Calculated properties

Q: What does rVV10 give for Hf1 S10 W4 (space group C2/m, No. 12)?
A: The polycrystalline shear modulus in the Voigt-Reuss-Hill approximation is 30.49 GPa, the Hill-averaged Young's modulus is 75.74 GPa and the polycrystalline Poisson's ratio ν (Hill average) is 0.242.

Q: What does DFT (PBEsol) give for Al1 Mo1 Rh2 (space group P4/mmm, No. 123)?
A: The polycrystalline shear modulus in the Voigt-Reuss-Hill approximation is 142.9 GPa, the Hill-averaged Young's modulus is 360.6 GPa, the c11 is 476.5 GPa, the c12 is 101.7 GPa, the c13 is 187.6 GPa and the c33 is 363.9 GPa.

Q: What does PET-MAD-S 1.6+D3(BJ) (machine-learned potential) give for Al1 Br1 Hg1 S1 (space group P3m1, No. 156)?
A: The polycrystalline shear modulus in the Voigt-Reuss-Hill approximation is 11.88 GPa, the Hill-averaged Young's modulus is 30.54 GPa, the c11 is 67.42 GPa, the c12 is 22.91 GPa, the c13 is 6.61 GPa and the c33 is 29.68 GPa.

Q: What does MACE-MPA-0 (machine-learned potential) give for La1 O1 P1 Zn1 (space group R-3m, No. 166)?
A: The polycrystalline shear modulus in the Voigt-Reuss-Hill approximation is 48.49 GPa, the Hill-averaged Young's modulus is 125.8 GPa, the c11 is 162.0 GPa, the c12 is 72.52 GPa, the c13 is 65.62 GPa and the c33 is 203.8 GPa.